Simulation summary

DFT-r2SCAN gives the (22-1) surface plane of KO8W2Y [C2/c, monoclinic] (O-terminated, with KWO beneath) a Δz of surface O (positive away from the slab center) of -0.16 Å.
DFT-r2SCAN gives the (2-1-16) surface plane of AlB2O6Sc [R-3, rhombohedral] (O-terminated, with B, O, O, O, ScAl and O beneath) a Δz of surface O (positive away from the slab center) of -1.65 Å.